With MACE-MPA-0 (machine-learned potential), we obtain for V$_{Ru}^{×}$ in BiRuO$_3$ [R3c, No. 161] (vs. pure elements, 30 atoms/cell) a ΔE$_f$ of -0.85 eV.
Calculations on Nb$_{Ta}^{×}$ in ordered BTa$_{0.5}$Nb$_{0.5}$O$_4$ [I$\bar{4}$m2, No. 119] (vs. pure elements, 48 atoms/cell) with PBE yield a ΔE$_f$ of 0.64 eV.
Calculations on B$_{i}^{×}$ in FeB-type hafnium monosilicide (32-atom host supercell, Hf-rich regime) with r²SCAN yield a ΔE$_f$ of 1.86 eV.
With PBE, we obtain for V$_{N}^{×}$ (next to 1 Ge and 2 Si) in ordered Ge$_{0.5}$Si$_{2.5}$N$_4$ [I$\bar{4}$, No. 82] (vs. pure elements, 28 atoms/cell) (remark: doubtful: it includes the strain energy of another functional's geometry) a ΔE$_f$ of 3.69 eV.